* barium nickel nitride (Ba₂NiN₂) in I4/mmm, no. 139: mTASK highest spin moment of any atom 1.164 μB